{"formula": "monoclinic silver metaantimonate", "sg": "C2/m, #12", "xc": "PET-MAD corrected by r²SCAN, by classical dynamics", "Ag diffusion activation energy E_a (pristine crystal, MD with a DFT-corrected MLIP) [eV]": 1.33}
{"formula": "monoclinic silver orthovanadate", "xc": "PET-MAD corrected by r²SCAN, by classical dynamics", "Ag diffusion activation energy E_a (pristine crystal, MD with a DFT-corrected MLIP) [eV]": 1.05}